Calculated properties

Compound, Symmetry, Functional, ρλ figure of merit along the worst transport axis [×10⁻¹⁶ Ω m²]
Sn4PtSr, #63, r²SCAN, 20.7
HfZr14Nb, Amm2, r²SCAN, 14.8
IrTaSi, #11, r²SCAN, 67.6
IrCr8, #139, r²SCAN, 21.2